First-principles data

With r²SCAN, we obtain for TaRh2 [Pnma] a mean imaginary dielectric constant ε₂ due to interband transitions at wavelengths of 800 to 2500 nm of 44.
Calculations on BaIrBi2 [Cmcm] with r2SCAN+rVV10 yield a mean imaginary dielectric constant ε₂ due to interband transitions at wavelengths of 800 to 2500 nm of 25.
With r²SCAN, we obtain for NiRh3B3 [R-3] a free-carrier plasma frequency of 3.13 eV, a root mean square (RMS) electron velocity on the Fermi surface of 3.47 ×10⁵ m/s, a ρλ of 18.8 ×10⁻¹⁶ Ω m², an ωp,min of 3.04 eV, a plasma frequency along the direction where it is highest of 3.30 eV and a product of bulk resistivity and mean free path (ρ0λ) along the optimal axis of 16.4 ×10⁻¹⁶ Ω m².
With r²SCAN, we obtain for TaGeSi [P4/nmm] an atomic volume of 16.1 Å³ per atom.
With r²SCAN, we obtain for SrPd9Ga3 [C2/m] a CIE L* of 80, a colour parameter a* of 1, a b* of 1 and a C* of 2.
Calculations on CeMnBr6 [P-31m] with r2SCAN+U+rVV10 yield an E_form of -1.51 eV/atom.
With r2SCAN + SOC, we obtain for C14H13NO2 [P-1] a valence-band spin splitting of 0.00 meV, a valence-band linear Rashba/Dresselhaus spin-splitting coefficient of 0.00 eV Å, a CB spin splitting of 0.00 meV and a coefficient α of the linear-in-k spin splitting in the conduction band of 0.00 eV Å.
With r²SCAN, we obtain for the 121Sb Mössbauer spectrum of PaAgSbN [P4/nmm] a δIS (Sb, rel. to InSb) of 0.93 mm/s, a signed quadrupole coupling constant (QCC) of Sb of -5.34 mm/s, an EFG tensor eigenvalue Vzz for Sb of 12.2 ×10²¹ V/m² and a ηQ(Sb) of 0.00.